At the DFT-r2SCAN level, an O atom (bonded to 1 In and 3 Zn; 3.05 Å from the defect) at interstitial H (charge -1; as H on metal; nearest metals Ga at 1.8 Å, Zn at 1.8 Å, Zn at 2.0 Å, Ga at 2.7 Å and In at 3.5 Å) in amorphous InGaZnO4 (cooled at 270 K/ps) (remark: not checked against measurements; a learned potential made the glass; usually not the lowest form at this charge; without the cell's charged background, about 0.2 eV higher per unit of positive charge; with the core hole its sign may differ) shows an initial-state chemical shift of the O 1s binding energy from its mean in the defect-free film of 0.07 eV and a change in the atom's initial-state O 1s binding energy on introducing the defect of 0.12 eV.